With DFT-r2SCAN, we obtain for the point defect Ta_{Np} in neptunium phosphide (NpP) in Fm-3m (substitution level 1/16) an electronic DOS in a window of about ±0.4 eV centered on the Fermi energy of 1.101 states/eV per atom, a near-EF spin polarization of 66.43 %, a total magnetic moment per cell of 54.13 μ_B and a max. atomic spin moment ms of 3.515 μ_B.
With DFT-r2SCAN, we obtain for a neutral Cu vacancy (site 2 of 5) in Y2Cu7Al in P-4m2 (40-atom cell) an electronic DOS in a window of about ±0.4 eV centered on the Fermi energy of 0.497 states/eV per atom.
With optB88-vdW, we obtain for the (100) surface of CaTiF6 in C2/m (12.3 Å film) (remark: doubtful: this method may have relaxed the cell to another structure than the given one) an E_vac − E_CBM of 4.86 eV.
With DFT-PBEsol, we obtain for AuIn2SbSn2 (11-20) in R-3m (film 5.4 angstroms in thickness) (remark: doubtful) an electronic DOS in a window of about ±0.2 eV centered on the Fermi energy of 0.574 states/eV per atom.